Simulation summary

## MoWN2 (P-6m2), (11-20) surface, 4.3 Å film
PBEsol results
average DOS within approximately ±0.2 eV of the Fermi level: 0.648 states/eV per atom